According to PBEsol, Zn3Cd2S2Se3 in Cm, no. 8 has a computed max. energy gap near EF of 0.684 eV and a computed gap between the highest occupied and lowest unoccupied levels of 0.684 eV.